First-principles data

r2SCAN meta-GGA run on alpha-PtZr finished: density of states at the Fermi level = 0.38 per eV per atom